Computed values

Task: estimate the r²SCAN result for La4Pt3O8 (space group I4/mmm) (on the lattice of La4Ni3O8) (remark: without LO-TO splitting).
Answer: highest Γ-point phonon frequency 786 cm-1

Q: What does GGA-PBEsol give for HfO6Sc2Sr (space group R-3, No. 148) (remark: without LO-TO splitting)?
A: The highest Γ-point phonon frequency is 625 cm-1.

Task: estimate the GGA-PBEsol result for AlIn3N4 (space group P-43m, No. 215) (remark: without LO-TO splitting).
Answer: highest Γ-point phonon frequency 631 cm-1

Task: estimate the MACE-MPA-0 (machine-learned potential) result for HgZn4SSe4 (space group R3m) (-1% biaxial strain in the (10-10) plane) (remark: without LO-TO splitting).
Answer: highest Γ-point phonon frequency 302 cm-1